L12 AuCu3, -1.6% biaxial strain in the (001) plane by PBE → density of electronic states g(E) within roughly 0.2 eV on either side of the Fermi level 0.289 states/eV per atom, strain energy per atom 2.875 meV atom⁻¹, average in-plane normal stress (+ tensile, − compressive) -2.445 GPa
GaBPAs (space group P3m1), -2.4% biaxial strain in the (0001) plane by WC → density of electronic states g(E) within roughly 0.2 eV on either side of the Fermi level 0.129 states/eV per atom
trigonal Sn2GeGa5 (space group P3m1) by LDA → density of electronic states g(E) within roughly 0.2 eV on either side of the Fermi level 0.442 states/eV per atom
orthorhombic MgSc2V2Cd (space group Cmmm) by PBEsol → density of electronic states g(E) within roughly 0.2 eV on either side of the Fermi level 0.699 states/eV per atom
hexagonal MoNbSe4 (space group P-6m2) by MS2 → density of electronic states g(E) within roughly 0.2 eV on either side of the Fermi level 0.453 states/eV per atom
tetragonal In2SbBi (space group P4mm), +1.2% biaxial strain in the (110) plane by LDA (remark: doubtful) → density of electronic states g(E) within roughly 0.2 eV on either side of the Fermi level 0.274 states/eV per atom, strain energy per atom 1.651 meV atom⁻¹
Co2NBr (space group P-4m2) by r2SCAN (remark: doubtful) → density of electronic states g(E) within roughly 0.2 eV on either side of the Fermi level 0.542 states/eV per atom
orthorhombic Ag6InSn (space group Pmm2), +0.5% biaxial strain in the (100) plane by PBEsol → density of electronic states g(E) within roughly 0.2 eV on either side of the Fermi level 0.306 states/eV per atom
rhombohedral WTiCAl (space group R3m) by PW91 → density of electronic states g(E) within roughly 0.2 eV on either side of the Fermi level 0.613 states/eV per atom, mean magnitude of the group velocity on the Fermi surface 3.233 10⁵ m/s
AgCuSn2 (space group Pnnm) by PBE → density of electronic states g(E) within roughly 0.2 eV on either side of the Fermi level 0.350 states/eV per atom
Hf2CSi (space group R-3m), at 4 GPa by LDA → density of electronic states g(E) within roughly 0.2 eV on either side of the Fermi level 0.340 states/eV per atom
α-Fe by r2SCAN → density of electronic states g(E) within roughly 0.2 eV on either side of the Fermi level 0.752 states/eV per atom, mean magnitude of the group velocity on the Fermi surface 4.432 10⁵ m/s, spin polarization near the Fermi level -67.53 %, max. atomic spin moment m_s 2.715 μB [experiment: ordered moment = 2.2 μB (bcc, for Fe, 0 K, neutron diffraction)]
rock-salt TmN by PW91 → density of electronic states g(E) within roughly 0.2 eV on either side of the Fermi level 5.092 states/eV per atom, mean magnitude of the group velocity on the Fermi surface 0.577 10⁵ m/s, spin polarization near the Fermi level -95.25 %, max. atomic spin moment m_s 1.697 μB
TaMo3C4 (space group Pm-3m) by PBEsol → density of electronic states g(E) within roughly 0.2 eV on either side of the Fermi level 0.552 states/eV per atom, polycrystalline shear modulus in the Voigt-Reuss-Hill approximation 186.9 GPa, VRH-averaged elastic modulus E 476.9 GPa, elastic constant C11 737.5 GPa, elastic constant C12 162.9 GPa, elastic constant C44 139.2 GPa
monoclinic MgCu2SnSe4 (space group C2/m) by PBEsol → density of electronic states g(E) within roughly 0.2 eV on either side of the Fermi level 0.413 states/eV per atom
rhombohedral CuAlNI (space group R3m) by PBE → density of electronic states g(E) within roughly 0.2 eV on either side of the Fermi level 0.374 states/eV per atom, mean magnitude of the group velocity on the Fermi surface 3.585 10⁵ m/s